formula	symmetry	system	method	remark	result
Mn$_2$Fe$_2$Co	R$\bar{3}$m	-	GGA-PBEsol	-	bulk modulus 308 GPa
Ba$_2$AgAu$_4$Sb$_3$	C222	Mg at the Au position (Mg$_{Au}$) (site 3 of 3), 1 in 12	PET-OMAD-S (machine-learned potential)	-	substitution energy 0.28 eV
Sc$_3$RuCoAl$_2$Ga$_2$	Pm	-	DFT-LDA	doubtful: it includes the strain energy of another functional's geometry	energy of mixing from Sc3RuCoGa4 and Sc3RuCoAl4 in the P-6 structure -24.44 meV/atom
Hf$_3$Ni$_4$Si$_4$	Immm	-	r²SCAN	-	lattice constant a 3.826 Å; lattice constant b 6.330 Å; lattice constant c 12.57 Å